First-principles data

compound	space group	experimental value	functional	G [GPa]	E [GPa]
Cr2 Si2 Y1	#139	-	r²SCAN	71	173
B2 CoAl	#221	Young's modulus 300 GPa	r²SCAN	137	327
Cu3 Ge1 O9 Si2	#51	-	r²SCAN+U	29	73
CoH	Fm-3m	-	r²SCAN	89	226
K1 Ni1 O2	#15	-	r²SCAN+U	13	36
C1 O3 Sr1	#176	C1 O3 Sr1 (strontianite (aragonite type), Pnma): shear modulus 32 GPa (single crystal, 298 K, aggregate from single-crystal stiffnesses, Brillouin spectroscopy)	r²SCAN	21	55
Al2 C3 V5	#166	-	r²SCAN	152	364
CsK2Si2NH4F20	P21	-	r²SCAN	4	10
Al5 Be4 O16 V3	#6	-	r²SCAN+U	142	353
Ge2 O6 Ti1	#60	-	r²SCAN+U	129	331
Al1 B2 Ir5 Zr2	#127	-	r²SCAN	126	325
BaB2C2	I4/mcm	-	r²SCAN	86	210
Ba1 I4 Sr1	#11	-	r²SCAN	8	20
Ta4Co8CuAl3	Pm-3m	-	r²SCAN	113	286
Al1 As7 Ga6	#160	-	r²SCAN	47	117
Al1 B2 O6 Y1	#15	-	r²SCAN	144	355
Fe3 Ga1 Ni2 O8	#160	-	r²SCAN+U	61	166
Co2 Si2 Th1	#139	-	r²SCAN	92	231
As1 Hg1 Na1	#216	-	r²SCAN+rVV10	23	59
Ag1 O3 Ta1	#167	-	r²SCAN	74	196
Be2 Co2 H1	#123	-	r²SCAN	125	311
Al2 P4 Sr3	#15	-	r²SCAN	33	83
C5 Hf4 Zr1	#87	-	r²SCAN	189	451
Fe2 Li2 O9 Ru2	#165	-	r²SCAN	77	200